Calculated properties

Q: What does GGA-PBEsol give for TiMo2Ga (No. 123) (remark: without LO-TO splitting)?
A: The ω_max(Γ) is 318 cm⁻¹.

Task: estimate the MACE-MPA-0 (machine-learned potential) result for AsGaO2S (No. 99) (remark: without LO-TO splitting).
Answer: ω_max(Γ) 555 cm⁻¹

Q: What does r²SCAN give for La2Tl2SSe3 (No. 156) (remark: without LO-TO splitting)?
A: The ω_max(Γ) is 230 cm⁻¹.

Task: estimate the PET-OMat-S (machine-learned potential) result for Hg2PtCu3 (P-3m1) (remark: without LO-TO splitting).
Answer: ω_max(Γ) 166 cm⁻¹

Q: What does HISS give for Sc2GeSe (R-3m) (+2.25% shear strain between [0001] and [1-100]) (remark: without LO-TO splitting)?
A: The ω_max(Γ) is 278 cm⁻¹.

Task: estimate the PET-OMAD-S (machine-learned potential) result for CdInAsS (R3m) (remark: without LO-TO splitting).
Answer: ω_max(Γ) 269 cm⁻¹

Q: What does GGA-PBEsol give for V2B3 (No. 63) (ε_biax = +2% in the (001) plane) (remark: without LO-TO splitting)?
A: The ω_max(Γ) is 932 cm⁻¹.

Q: What does r²SCAN give for Hf2ZnN (No. 166) (ε_biax = +2.4% in the (0001) plane) (remark: without LO-TO splitting)?
A: The ω_max(Γ) is 498 cm⁻¹.

Task: estimate the GFN1-xTB (tight binding) result for NbWSSe3 (No. 156) (ε_biax = +1.6% in the (0001) plane) (remark: doubtful: it relaxed to a cell whose proportions differ from the given one's by over 8%; without LO-TO splitting).
Answer: ω_max(Γ) 314 cm⁻¹

Task: estimate the MACE-MPA-0 (machine-learned potential) result for Mn2Co3Al (No. 65) (remark: without LO-TO splitting).
Answer: ω_max(Γ) 359 cm⁻¹

Q: What does r²SCAN give for LaCo2Ga2B (No. 123) (shear strain of +1.12% between the [100] and [001] directions) (remark: without LO-TO splitting)?
A: The ω_max(Γ) is 526 cm⁻¹.

Task: estimate the r²SCAN result for Ga3AlSb4 (No. 38) (remark: without LO-TO splitting).
Answer: ω_max(Γ) 324 cm⁻¹